Simulation summary

| formula | system | method | remark | ⁶⁹Ga isotropic hyperfine coupling constant [MHz] | smallest-magnitude ⁶⁹Ga A-tensor principal value [MHz] | principal ⁶⁹Ga HFCC (middle in magnitude) [MHz] | largest-magnitude principal component of the gallium-69 hyperfine interaction [MHz] |
|---|---|---|---|---|---|---|---|
| underdense amorphous InGaZnO4 of density 5.24 g/cm³ | Ga atom (neighbours O at 1.82, 1.84, 1.87 and 1.89 Å; nearest metal Ga at 3.14 Å; 4.43 Å from the defect) at an O vacancy (charge +1; the missing O was bonded to 1 In, 1 Ga and 1 Zn; nearest metals Ga at 1.6 Å, Zn at 2.4 Å, In at 3.3 Å, Zn at 3.3 Å and Zn at 3.4 Å) | HSE06 on r2SCAN geometries | not checked against measurements; a learned potential made the glass; this method's Ga and In couplings were 30 to 70% too small in two measured radicals; the isotropic part lacks core polarization; this form is never the stable one in HSE06 | 77.3 | 74.0 | 74.5 | 83.3 |